When the gas-phase dissociative electron attachment e⁻ + TaCpCl4 → TaCpCl3⁻ + Cl is calculated with B2GP-PLYP-D3(BJ)//ωB97X-D3(BJ) (remark: not checked against measurements; a ground state's spin is unsure), the thermochemical threshold energy at 0 K is 2.11 eV. We ran transition-state theory on CCSD(T)//PBE0-D3(BJ) on the gas-phase reaction ZnH(nPr) → ZnH2 + propene (remark: not checked against measurements) and found that its log10 of the high-pressure rate constant in s⁻¹ (200 °C) is -6.5, its log10 of the high-pressure rate constant in s⁻¹ (300 °C) is -3.1 and its log10 of the high-pressure rate constant in s⁻¹ (400 °C) is -0.7. We ran transition-state theory on rev-vdW-DF2//r2SCAN+rVV10 on the reaction Mo(CO)6 → MoC6O6(NH2)* (in which the surface's Si-N bond parts, with what it took from the surface in brackets) at a full inhibitor layer of trichloro(propyl)silane (bound by Si(nPr)Cl3 + H* → SiC3H7Cl2* + HCl; 2.6 per nm²) on a-Si$_3$N$_4$ with an areal density of 4.3 per nm² for NH$_2$ and 4.3 per nm² for NH (in-plane cell area 1.16 nm², pressure of the gas 10 Pa) (remark: not checked against measurements; a higher saddle may lie on the way; an unconfirmed saddle; its edge-sharing tetrahedra may be unusually reactive; one patch of a glass that a learned potential made; the slab has a lower form; with estimated vibrations) and found that its log10 of the rate constant of the reaction from the adsorbed state in s⁻¹ (250 °C) is -19.1. When Ti on Hf's site next to interstitial H in monoclinic HfO2 (space group P21/c) (charge 0, spin 1/2, about C1 symmetry, nucleus: Hf with 7 O at 2.05 to 2.25 Å, 3.4 Å from the atom with the most spin) is calculated with HSE06 (remark: hardly checked against measurements for such a metal; the isotropic part lacks core polarization), the isotropic ¹⁷⁷Hf hyperfine coupling a is 4.39 MHz and the axial ¹⁷⁷Hf hyperfine coupling b (A∥ = a + 2b) is 0.17 MHz. We ran PBE0-D3(BJ)//ωB97X-D3(BJ) on the gas-phase ion-pair formation e⁻ + AlMe2(O2CH) → AlMe(O2CH)⁺ + CH3⁻ + e⁻ (remark: not checked against measurements) and found that its thermochemical threshold energy at 0 K is 10.02 eV. When Ti_2 cluster on monolayer WS$_2$ (most stable configuration found, no reaction with the surface) is calculated with r2SCAN+rVV10 (remark: this method missed its lab check; rests on an intact structure that is metastable against reacting with the surface), the binding energy per atom against isolated adatoms (positive if bound) is 0.57 eV, the energy to detach one atom as an isolated adatom is 1.14 eV, the energy per atom relative to the bulk metal is 2.45 eV and the binding energy per atom against free atoms (positive if bound) is 2.43 eV. When the gas-phase reaction between WO$_2$Cl$_2$ and SiH$_2$ yielding the insertion product WO$_2$(SiH$_2$Cl)Cl is calculated with PW6B95-D3(BJ)//ωB97X-D3(BJ) (remark: the same calculation in ωB97M-V missed its lab check on transition metals' reaction enthalpies), the reaction enthalpy at 298 K is -202.0 kJ/mol. When gaseous V(O)Me3 (name: trimethyloxovanadium) is calculated with ωB97M-V//ωB97X-D3(BJ), the C 2p share of the orbital emptied by vertical ionization is 60 %, the V 3d share of the orbital emptied by vertical ionization is 28 % and the root-mean-square radius of the orbital emptied by vertical ionization is 1.5 Å.